Calculated properties

Q: What does r2SCAN+rVV10 give for a (100)-oriented Bi4Au3La3 surface [I-43d] (LaAu-terminated, with 2 Bi beneath, from the bulk band edges)?
A: The ionisation energy is 4.21 eV.

Q: What does r2SCAN+rVV10 give for a (201)-oriented TeSe2 surface [C2] (terminated by a half-occupied layer of Te, with Se beneath, from the bulk band edges)?
A: The ionisation energy is 5.08 eV.